DFT results

- Te4S in P3_221, temperature: 300, bands: hse06, carriers: electrons, doping: 19: AMSET without the carriers' screening of phonons (r²SCAN's bands fitted to HSE06's, with spin-orbit coupling) n-type Seebeck coefficient S (10¹⁹ cm⁻³, 300 K, AMSET) -244 uV/K, AMSET power factor at room temperature and optimal electron doping 18.6 μW/(cm K²), peak n-type thermoelectric power factor S²σ at room temperature along the most favorable axis, from AMSET 19.2 μW/(cm K²), ratio of the maximum n-type power factor along the best axis to the worst-axis power factor at the same carrier concentration (AMSET, 300 K) 1.1, maximum n-type thermoelectric figure of merit at room temperature for an assumed κ_L 0.42
- Be3N2 in P6_3/mmc, temperature: 300, bands: hse06, carriers: electrons, doping: 19: AMSET without the carriers' screening of phonons (r²SCAN's bands fitted to HSE06's, with spin-orbit coupling) n-type Seebeck coefficient S (10¹⁹ cm⁻³, 300 K, AMSET) -228 uV/K, AMSET power factor at room temperature and optimal electron doping 18.6 μW/(cm K²), peak n-type thermoelectric power factor S²σ at room temperature along the most favorable axis, from AMSET 26.1 μW/(cm K²), ratio of the maximum n-type power factor along the best axis to the worst-axis power factor at the same carrier concentration (AMSET, 300 K) 1.8, maximum n-type thermoelectric figure of merit at room temperature for an assumed κ_L 0.52
- MgSb2Te4 in R-3m, temperature: 300, bands: hse06, carriers: electrons, doping: 19: AMSET without the carriers' screening of phonons (r²SCAN's bands fitted to HSE06's, with spin-orbit coupling) n-type Seebeck coefficient S (10¹⁹ cm⁻³, 300 K, AMSET) -273 uV/K, AMSET power factor at room temperature and optimal electron doping 46.5 μW/(cm K²), peak n-type thermoelectric power factor S²σ at room temperature along the most favorable axis, from AMSET 54.3 μW/(cm K²), ratio of the maximum n-type power factor along the best axis to the worst-axis power factor at the same carrier concentration (AMSET, 300 K) 1.3, maximum n-type thermoelectric figure of merit at room temperature for an assumed κ_L 0.56
- WMoS4 in Pmma, temperature: 300, carriers: electrons, doping: 19: AMSET in r²SCAN with spin-orbit coupling n-type Seebeck coefficient S (10¹⁹ cm⁻³, 300 K, AMSET) -386 uV/K
- GeSi7C8 in P-4m2, temperature: 300, carriers: electrons, doping: 19: AMSET in r²SCAN n-type Seebeck coefficient S (10¹⁹ cm⁻³, 300 K, AMSET) -247 uV/K, AMSET power factor at room temperature and optimal electron doping 27.8 μW/(cm K²)
- TlAlO3 in P6_3/mmc, temperature: 300, bands: hse06, carriers: electrons, doping: 19: AMSET (r²SCAN's bands fitted to HSE06's, with spin-orbit coupling) n-type Seebeck coefficient S (10¹⁹ cm⁻³, 300 K, AMSET) -119 uV/K, AMSET power factor at room temperature and optimal electron doping 4.1 μW/(cm K²), peak n-type thermoelectric power factor S²σ at room temperature along the most favorable axis, from AMSET 4.2 μW/(cm K²), ratio of the maximum n-type power factor along the best axis to the worst-axis power factor at the same carrier concentration (AMSET, 300 K) 1.1, maximum n-type thermoelectric figure of merit at room temperature for an assumed κ_L 0.11
- GaSnSbO6 in P42nm, temperature: 300, bands: hse06, carriers: electrons, doping: 19: AMSET (r²SCAN's bands fitted to HSE06's, with spin-orbit coupling) n-type Seebeck coefficient S (10¹⁹ cm⁻³, 300 K, AMSET) -113 uV/K, AMSET power factor at room temperature and optimal electron doping 3.6 μW/(cm K²), peak n-type thermoelectric power factor S²σ at room temperature along the most favorable axis, from AMSET 4.2 μW/(cm K²), ratio of the maximum n-type power factor along the best axis to the worst-axis power factor at the same carrier concentration (AMSET, 300 K) 1.2, maximum n-type thermoelectric figure of merit at room temperature for an assumed κ_L 0.10
- CuAuAl2Te4 in I-4, temperature: 300, bands: hse06, carriers: electrons, doping: 19: AMSET without the carriers' screening of phonons (r²SCAN's bands fitted to HSE06's, with spin-orbit coupling) n-type Seebeck coefficient S (10¹⁹ cm⁻³, 300 K, AMSET) -98 uV/K
- SnGeTe2 in R3m: AMSET without the carriers' screening of phonons (r²SCAN's bands fitted to HSE06's, with spin-orbit coupling) n-type Seebeck coefficient S (10¹⁹ cm⁻³, 300 K, AMSET) -190 uV/K, inverse electron lifetime due to polar phonons in the impurity-free crystal at room temperature 18.7 per ps, fraction of electron scattering due to polar phonons in the pure crystal at room temperature 83 %, electrical conductivity at an electron concentration of 10¹⁹ cm⁻³ and 300 K (AMSET) 483 S/cm
- rock-salt CaPo, temperature: 300, bands: hse06, carriers: electrons, doping: 19: AMSET without the carriers' screening of phonons (r²SCAN's bands fitted to HSE06's, with spin-orbit coupling) n-type Seebeck coefficient S (10¹⁹ cm⁻³, 300 K, AMSET) -268 uV/K, AMSET power factor at room temperature and optimal electron doping 8.4 μW/(cm K²), peak n-type thermoelectric power factor S²σ at room temperature along the most favorable axis, from AMSET 8.4 μW/(cm K²), ratio of the maximum n-type power factor along the best axis to the worst-axis power factor at the same carrier concentration (AMSET, 300 K) 1.0, maximum n-type thermoelectric figure of merit at room temperature for an assumed κ_L 0.21
- Te7S2 in C2, temperature: 300, bands: hse06, carriers: electrons, doping: 19: AMSET without the carriers' screening of phonons (r²SCAN's bands fitted to HSE06's, with spin-orbit coupling) n-type Seebeck coefficient S (10¹⁹ cm⁻³, 300 K, AMSET) -264 uV/K, AMSET power factor at room temperature and optimal electron doping 14.8 μW/(cm K²), peak n-type thermoelectric power factor S²σ at room temperature along the most favorable axis, from AMSET 15.6 μW/(cm K²), ratio of the maximum n-type power factor along the best axis to the worst-axis power factor at the same carrier concentration (AMSET, 300 K) 1.1, maximum n-type thermoelectric figure of merit at room temperature for an assumed κ_L 0.35
- Mg3Sb2 in P2_13, temperature: 300, bands: hse06, carriers: electrons, doping: 19: AMSET without the carriers' screening of phonons (r²SCAN's bands fitted to HSE06's, with spin-orbit coupling) n-type Seebeck coefficient S (10¹⁹ cm⁻³, 300 K, AMSET) -428 uV/K, AMSET power factor at room temperature and optimal electron doping 32.7 μW/(cm K²), peak n-type thermoelectric power factor S²σ at room temperature along the most favorable axis, from AMSET 32.7 μW/(cm K²), ratio of the maximum n-type power factor along the best axis to the worst-axis power factor at the same carrier concentration (AMSET, 300 K) 1.0, maximum n-type thermoelectric figure of merit at room temperature for an assumed κ_L 0.70
- SnGeO4 in P2/c, temperature: 300, bands: hse06, carriers: electrons, doping: 19: AMSET (r²SCAN's bands fitted to HSE06's, with spin-orbit coupling) n-type Seebeck coefficient S (10¹⁹ cm⁻³, 300 K, AMSET) -105 uV/K, AMSET power factor at room temperature and optimal electron doping 3.7 μW/(cm K²), peak n-type thermoelectric power factor S²σ at room temperature along the most favorable axis, from AMSET 3.8 μW/(cm K²), ratio of the maximum n-type power factor along the best axis to the worst-axis power factor at the same carrier concentration (AMSET, 300 K) 1.1, maximum n-type thermoelectric figure of merit at room temperature for an assumed κ_L 0.10
- Ca3Cu2Zn2P4 in P-3m1, temperature: 300, bands: hse06, carriers: electrons, doping: 19: AMSET without the carriers' screening of phonons (r²SCAN's bands fitted to HSE06's, with spin-orbit coupling) n-type Seebeck coefficient S (10¹⁹ cm⁻³, 300 K, AMSET) -322 uV/K
- K2SnSbCl in P3m1, temperature: 300, bands: hse06, carriers: electrons, doping: 19: AMSET without the carriers' screening of phonons (r²SCAN's bands fitted to HSE06's, with spin-orbit coupling) n-type Seebeck coefficient S (10¹⁹ cm⁻³, 300 K, AMSET) -151 uV/K, AMSET power factor at room temperature and optimal electron doping 16.2 μW/(cm K²), peak n-type thermoelectric power factor S²σ at room temperature along the most favorable axis, from AMSET 24.0 μW/(cm K²), ratio of the maximum n-type power factor along the best axis to the worst-axis power factor at the same carrier concentration (AMSET, 300 K) 25.9, maximum n-type thermoelectric figure of merit at room temperature for an assumed κ_L 0.24
- Tl2SeS in P4/mbm, temperature: 300, bands: hse06, carriers: electrons, doping: 19: AMSET without the carriers' screening of phonons (r²SCAN's bands fitted to HSE06's, with spin-orbit coupling) n-type Seebeck coefficient S (10¹⁹ cm⁻³, 300 K, AMSET) -250 uV/K, AMSET power factor at room temperature and optimal electron doping 7.7 μW/(cm K²), peak n-type thermoelectric power factor S²σ at room temperature along the most favorable axis, from AMSET 10.3 μW/(cm K²), ratio of the maximum n-type power factor along the best axis to the worst-axis power factor at the same carrier concentration (AMSET, 300 K) 1.6, maximum n-type thermoelectric figure of merit at room temperature for an assumed κ_L 0.19
- In2S3 in Fddd, temperature: 300, bands: hse06, carriers: electrons, doping: 19: AMSET without the carriers' screening of phonons (r²SCAN's bands fitted to HSE06's, with spin-orbit coupling) n-type Seebeck coefficient S (10¹⁹ cm⁻³, 300 K, AMSET) -315 uV/K, AMSET power factor at room temperature and optimal electron doping 5.4 μW/(cm K²), peak n-type thermoelectric power factor S²σ at room temperature along the most favorable axis, from AMSET 8.6 μW/(cm K²), ratio of the maximum n-type power factor along the best axis to the worst-axis power factor at the same carrier concentration (AMSET, 300 K) 15.3, maximum n-type thermoelectric figure of merit at room temperature for an assumed κ_L 0.14
- CuZnAuSiTe4 in I-4, temperature: 300, bands: hse06, carriers: electrons, doping: 19: AMSET without the carriers' screening of phonons (r²SCAN's bands fitted to HSE06's, with spin-orbit coupling) n-type Seebeck coefficient S (10¹⁹ cm⁻³, 300 K, AMSET) -228 uV/K
- Ag2BeGeTe4 in I-4, temperature: 300, bands: hse06, carriers: electrons, doping: 19: AMSET without the carriers' screening of phonons (r²SCAN's bands fitted to HSE06's, with spin-orbit coupling) n-type Seebeck coefficient S (10¹⁹ cm⁻³, 300 K, AMSET) -214 uV/K, AMSET power factor at room temperature and optimal electron doping 13.6 μW/(cm K²), peak n-type thermoelectric power factor S²σ at room temperature along the most favorable axis, from AMSET 14.3 μW/(cm K²), ratio of the maximum n-type power factor along the best axis to the worst-axis power factor at the same carrier concentration (AMSET, 300 K) 1.2, maximum n-type thermoelectric figure of merit at room temperature for an assumed κ_L 0.34
- GaO in Pbca, temperature: 300, bands: hse06, carriers: electrons, doping: 19: AMSET (r²SCAN's bands fitted to HSE06's, with spin-orbit coupling) n-type Seebeck coefficient S (10¹⁹ cm⁻³, 300 K, AMSET) -139 uV/K, AMSET power factor at room temperature and optimal electron doping 3.9 μW/(cm K²), peak n-type thermoelectric power factor S²σ at room temperature along the most favorable axis, from AMSET 5.8 μW/(cm K²), ratio of the maximum n-type power factor along the best axis to the worst-axis power factor at the same carrier concentration (AMSET, 300 K) 1.9, maximum n-type thermoelectric figure of merit at room temperature for an assumed κ_L 0.10
- Cu5Sc3Se7 in P3, temperature: 300, bands: hse06, carriers: electrons, doping: 19: AMSET without the carriers' screening of phonons (r²SCAN's bands fitted to HSE06's, with spin-orbit coupling) n-type Seebeck coefficient S (10¹⁹ cm⁻³, 300 K, AMSET) -364 uV/K, AMSET power factor at room temperature and optimal electron doping 7.4 μW/(cm K²), peak n-type thermoelectric power factor S²σ at room temperature along the most favorable axis, from AMSET 8.1 μW/(cm K²), ratio of the maximum n-type power factor along the best axis to the worst-axis power factor at the same carrier concentration (AMSET, 300 K) 1.2, maximum n-type thermoelectric figure of merit at room temperature for an assumed κ_L 0.20
- SrZrN2 in R-3m, temperature: 300, bands: hse06, carriers: electrons, doping: 19: AMSET without the carriers' screening of phonons (r²SCAN's bands fitted to HSE06's, with spin-orbit coupling) n-type Seebeck coefficient S (10¹⁹ cm⁻³, 300 K, AMSET) -202 uV/K, AMSET power factor at room temperature and optimal electron doping 13.5 μW/(cm K²), peak n-type thermoelectric power factor S²σ at room temperature along the most favorable axis, from AMSET 13.9 μW/(cm K²), ratio of the maximum n-type power factor along the best axis to the worst-axis power factor at the same carrier concentration (AMSET, 300 K) 1.0, maximum n-type thermoelectric figure of merit at room temperature for an assumed κ_L 0.38
- KSnSb in P6_3mc, temperature: 300, bands: hse06, carriers: electrons, doping: 19: AMSET without the carriers' screening of phonons (r²SCAN's bands fitted to HSE06's, with spin-orbit coupling) n-type Seebeck coefficient S (10¹⁹ cm⁻³, 300 K, AMSET) -290 uV/K, AMSET power factor at room temperature and optimal electron doping 32.4 μW/(cm K²), peak n-type thermoelectric power factor S²σ at room temperature along the most favorable axis, from AMSET 39.2 μW/(cm K²), ratio of the maximum n-type power factor along the best axis to the worst-axis power factor at the same carrier concentration (AMSET, 300 K) 2.1, maximum n-type thermoelectric figure of merit at room temperature for an assumed κ_L 0.64
- NaSiB3 in Pnma, temperature: 300, bands: hse06, carriers: electrons, doping: 19: AMSET (r²SCAN's bands fitted to HSE06's, without spin-orbit coupling) n-type Seebeck coefficient S (10¹⁹ cm⁻³, 300 K, AMSET) -357 uV/K, AMSET power factor at room temperature and optimal electron doping 45.3 μW/(cm K²), peak n-type thermoelectric power factor S²σ at room temperature along the most favorable axis, from AMSET 68.5 μW/(cm K²), ratio of the maximum n-type power factor along the best axis to the worst-axis power factor at the same carrier concentration (AMSET, 300 K) 3.5, maximum n-type thermoelectric figure of merit at room temperature for an assumed κ_L 0.86